| Crystal | Symmetry | Functional | Result |
|---|---|---|---|
| orthorhombic CaSn$_{2}$ | Cmcm | MS0 | cell volume per atom 27.4 Å3/atom |
| tetragonal BeZn$_{4}$Te$_{5}$ | I$\bar{4}$m2 | PET-MAD-S 1.6 (machine-learned potential) | C$_{44}$ 34.89 GPa; polycrystalline Poisson's ratio ν (Hill average) 0.273; polycrystalline longitudinal sound velocity 3.893 km/s; transverse wave speed c$_{T}$ in a polycrystalline solid 2.176 km/s; Debye temperature derived from elastic moduli 239.4 K |
| triclinic Na$_{2}$YAgI$_{5}$Br | P1 | r2SCAN | K$_{0}$ 13 GPa |
| hexagonal TaVB$_{4}$ | P6/mmm | r2SCAN+SOC | mean density of states in a window of roughly ±0.2 eV centred on E$_{F}$ 0.376 states/eV per atom |